[MACE-MPA-0 (machine-learned potential)] NiAu2 (space group Cmmm), Amm2 ordering: energy relative to the I4/mmm order = 44.44 meV/atom
[PET-OMAD-S (machine-learned potential)] PtRhNiAl3 (space group P4mm): energy relative to the I4/mmm order = 8.661 meV/atom
[r²SCAN+rVV10] VCo4Ga3 (space group Cmcm) (remark: doubtful: it includes the strain energy of another functional's geometry): energy relative to the I4/mmm order = 23.83 meV/atom
[SOGGA] MnFe5Ni2 (space group P42/mmc) (remark: doubtful: it includes the strain energy of another functional's geometry): energy relative to the I4/mmm order = 12.82 meV/atom
[RPA@PBEsol] VAl2Fe (space group Cccm) (remark: doubtful: it includes the strain energy of another functional's geometry): energy relative to the I4/mmm order = 14.42 meV/atom
[DFT (r2SCAN)] Ir2Ni (space group Cmcm) (remark: doubtful: it includes the strain energy of another functional's geometry): energy relative to the I4/mmm order = -9.423 meV/atom
[DFT (r2SCAN)] Au4Sn2BiSb (space group Cccm) (remark: doubtful: it includes the strain energy of another functional's geometry): energy relative to the I4/mmm order = -1.402 meV/atom
[r²SCAN+D3(BJ)+SOC] Mg4Pd3Cu (space group Cmcm) (remark: doubtful: it includes the strain energy of another functional's geometry): energy relative to the I4/mmm order = 0.767 meV/atom
[hybrid DFT (HSE06)] Sc4CSeS2 (space group Cmme) (remark: doubtful: it includes the strain energy of another functional's geometry): energy relative to the I4/mmm order = 12.67 meV/atom
[MS2] Ca4BiTe2Br (space group Cmme) (remark: doubtful: it includes the strain energy of another functional's geometry): energy relative to the I4/mmm order = 16.11 meV/atom
[HISS+SOC] Sc4SiSe2S (space group Pmmm) (remark: doubtful: it includes the strain energy of another functional's geometry): energy relative to the I4/mmm order = 20.61 meV/atom
[SevenNet-0 (machine-learned potential)] Ir3CuZn4 (space group Pmmm): energy relative to the I4/mmm order = 2.911 meV/atom
[rMS-RPBEl] Au6InSn (space group Pmmm) (remark: doubtful: it includes the strain energy of another functional's geometry): energy relative to the I4/mmm order = 2.007 meV/atom
[r²SCAN+rVV10] NbW5Mo2 (space group P42/mmc) (remark: doubtful: it includes the strain energy of another functional's geometry): energy relative to the I4/mmm order = 0.762 meV/atom
[vdW-DF-cx] Ti2Ag (space group Cmmm) (remark: doubtful: it includes the strain energy of another functional's geometry): energy relative to the I4/mmm order = 168.8 meV/atom
[BEEF-vdW] Ti6MnCo (space group Cmmm) (remark: doubtful: it includes the strain energy of another functional's geometry): energy relative to the I4/mmm order = -6.570 meV/atom